Computed values

| crystal | system | theory | result |
|---|---|---|---|
| CH$_3$F/anatase-TiO$_2$(101), clean surface | coverage 0.86 per nm², intact | r2SCAN+rVV10 | shortest adsorbate–surface F–Ti distance 2.25 angstrom; maximum change in C–F bond length upon adsorption 0.036 angstrom; maximum change in C–H bond length upon adsorption -0.004 angstrom |
| adsorbed XeF$_2$ on clean TiN(100) | coverage 0.86 per nm², reacted: split into Xe (on Ti) and 2 × F (on Ti), 2 Xe-F bonds opened | rev-vdW-DF2 | shortest adsorbate–surface F–Ti distance 1.83 angstrom |